compound, symmetry, theory, remark, hole conductivity effective mass (directional harmonic mean) [m_e]
Cs2RbYF6, Fm-3m, PBEsol, doubtful, 1.502